Computed values

TiTaIr2Co4 in Pmm2, neutral Co-on-Ti antisite, 32-atom cell by DFT (PBEsol) -> DOS within ~0.4 eV of EF 1.105 states/eV per atom, spin polarization around the Fermi energy -3.89 %, total magnetic moment per cell 5.425 μB, maximum atom-resolved spin moment 1.760 μB
Zr3RuRh2 in P-3m1, (10-10) surface, 15.9 Å film by HSE06 hybrid DFT -> DOS within ~0.2 eV of EF 0.603 states/eV per atom
Pd3Ti3Ge2Si, thin film exposing the (10-10) face, approximately 11 Å thick, indexed in the unit cell of the ordered structure by r2SCAN meta-GGA -> DOS within ~0.2 eV of EF 0.854 states/eV per atom
MgSc6SnN8 in P-42m, neutral N vacancy (next to 1 Mg and 3 Sc), 32-atom cell, from the pure elements by r2SCAN meta-GGA -> defect formation enthalpy ΔHf 4.2 eV
tetragonal W6Ta(100) surface in I4/mmm, tetragonal, 6.3 Å slab by r2SCAN meta-GGA -> mean nearest-neighbour (NN) spacing 2.582 Å, separation of the film's two opposite outermost atomic planes 5.026 Å, closest atom–atom distance 2.526 Å
orthorhombic Ir3Y2LaMg3 in Amm2, orthorhombic by DFT (PBEsol) (remark: without LO-TO splitting) -> top zone-centre optical mode 314 cm^-1
D022 TiAl3 in I4/mmm by rev-vdW-DF2 -> DOS within ~0.4 eV of EF 0.465 states/eV per atom
cubic URbO3 in Pm-3m, cubic, K-on-Rb substitution, substitution level 1/7 by DFT (PBEsol) -> a-axis length 4.307 Å, ⟨dNN⟩ (dopant site, 12-fold coordination) 3.031 Å, relative variation of the volume per atom -0.249 %
monoclinic WTa4Se10 in Cm, monoclinic, two-dimensional structure, thickness 1 layer by rVV10 -> DOS within ~0.2 eV of EF 0.554 states/eV per atom
monoclinic In7P6Sb in Cm, monoclinic, Pb-on-In substitution (site 5 of 7), substitution level 1/21 by mBEEF (remark: doubtful) -> total magnetic moment per cell 0.250 μB, maximum atom-resolved spin moment 0.034 μB
HfTe2Cl2 in C2/m by DFT (PBEsol) -> mean atomic volume 27 Å3/atom
monoclinic Ni3Pt2 in Pm, monoclinic by r2SCAN meta-GGA -> a-axis length 6.350 Å, b-axis lattice constant 2.677 Å, cell length c 7.755 Å, density 14.71 g/cm^3, mean nearest-neighbour (NN) spacing 2.509 Å, cell angle beta (conventional cell) 104.2 degrees
monoclinic TiNb5C6 in C2/m, monoclinic by DFT (PBEsol) -> mean atomic volume 11 Å3/atom
cubic NbTi(110) surface in Pm-3m, cubic, 4.6 Å slab by r2SCAN meta-GGA -> workfunction 4.4 eV
TiHf2S6, two-dimensional structure by HSE06 hybrid DFT -> ionization potential 6.9 eV
hexagonal CuBa2LiP2 in P-6m2, hexagonal, Cd-on-Li substitution, substitution level 1/4 by HSE06 hybrid DFT (remark: doubtful: a missing or small moment may come from starting with too little spin, or none) -> theoretical energy of the lowest unoccupied state relative to the highest occupied state 0.000 eV, total magnetic moment per cell 0.000 μB, maximum atom-resolved spin moment 0.000 μB